DFT results

When LaRh2Cu4 in I4/mmm is calculated with r2SCAN-L, the volume per atom is 15.5 Å³/atom.
When Zr2NbSi2 in P4/mbm is calculated with r2SCAN, the volume per atom is 17.8 Å³/atom.
When Ba2MgCd3Ge4 in C222 is calculated with PET-OMat-S (machine-learned potential), the volume per atom is 25.8 Å³/atom.
When Ca2SbBr in P4/mmm is calculated with r2SCAN, the volume per atom is 30.9 Å³/atom.
When SrPtZn2 in R3m is calculated with r2SCAN+SOC, the volume per atom is 22.5 Å³/atom.
When Ga4SnSb2Te in I-42m (at 2 GPa) is calculated with PBEsol, the volume per atom is 27.9 Å³/atom.
When Mg2BiSbO6 in R-3 is calculated with r2SCAN, the volume per atom is 13.2 Å³/atom.
When TiZrSe3Te in P3m1 is calculated with r2SCAN+rVV10, the volume per atom is 25.0 Å³/atom.
We ran vdW-DF3-opt1 on HfTiZn2 in Fm-3m and found that its volume per atom is 16.1 Å³/atom.
When ZnSc2Hf in P4/mmm is calculated with r2SCAN, the volume per atom is 20.9 Å³/atom.
We ran r2SCAN+rVV10 on Cd2Zn2SeTe3 in P3m1 and found that its volume per atom is 29.8 Å³/atom.
When SnSi7 in P3m1 (biaxial ε∥ = +2.4%, (0001) plane) is calculated with GFN1-xTB (tight binding), the volume per atom is 23.9 Å³/atom.